Computed values

* 4H-carborundum, Nb_Si, 4H polytype, charge -1, spin 1, on the quasi-cubic site of Si, about C3v symmetry, nucleus: Si with 4 C at 1.84 to 1.92 Å, 2.9 Å from the atom with the most spin, mean of 3 alike: PBEsol on HSE06 geometries (remark: the isotropic part lacks core polarization) isotropic ²⁹Si hyperfine coupling a -28.6 MHz, axial ²⁹Si hyperfine coupling b (A∥ = a + 2b) -0.22 MHz
* diamond cubic Si (Fd-3m), Be on Si's site, charge -1, spin 1/2, about Cs symmetry, nucleus: Si with 4 Si at 2.36 to 2.37 Å, 3.91 Å from the atom with the most spin: PBEsol on HSE06 geometries (remark: probably depends on the cell's size; the isotropic part lacks core polarization) isotropic ²⁹Si hyperfine coupling a -4.98 MHz, axial ²⁹Si hyperfine coupling b (A∥ = a + 2b) -2.93 MHz
* beta-trisilicon tetranitride, Agᵢ, charge -2, spin 1/2, about Cs symmetry, nucleus: Si with 4 N at 1.80 to 1.92 Å and 1 Si at 2.37 Å, with the most spin, mean of 2 alike: PBEsol on HSE06 geometries (remark: this charge is never the stable one; the isotropic part lacks core polarization) isotropic ²⁹Si hyperfine coupling a -163 MHz, axial ²⁹Si hyperfine coupling b (A∥ = a + 2b) -20.2 MHz
* sinoite (disilicon dinitride oxide), vanadium atom occupying a Si lattice site, charge 0, spin 1/2, about C1 symmetry, nucleus: Si with 1 O at 1.62 Å and 3 N at 1.72 Å, 3.03 Å from the atom with the most spin, mean of 2 alike: PBEsol on HSE06 geometries (remark: the isotropic part lacks core polarization) isotropic ²⁹Si hyperfine coupling a -37.9 MHz, axial ²⁹Si hyperfine coupling b (A∥ = a + 2b) -2.14 MHz